According to r2SCAN+rVV10, polar orthorhombic (Pca21) Hf0.5Zr0.5O2 with Ba on 3.12% of the cation sites and compensating vacancies on 1.56% of the O sites (clamped to the polar phase's (111) plane at -1% biaxial strain, in its own lowest orientation, one quasi-random Zr16Hf15BaO63 cell) (remark: not checked against measurements) has a total energy relative to the ferroelectric orthorhombic (Pca2_1) film of 0.0 meV per formula unit.